Crystal & Symmetry & Case & Functional & Result \\
\hline
Cd2 Hg2 Se1 Te3 & #6 & Ag substitutional on Cd (Ag$_{Cd}$) (next to 1 Se and 3 Te), 1/8 substitution & GGA-PBEsol & substitutional energy 1.18 eV \\
CaS2 & Immm & - & LAK & atomic volume 24.0 Å³ per atom \\
Hf2 N1 Ti1(010) surface & #71 & film 8.1 angstroms in thickness & r²SCAN & work function 3.37 eV \\
Ba2 Cl6 Sr1(100) surface & #71 & film 10.1 angstroms in thickness & MS-PBEl & electron affinity 0.92 eV \\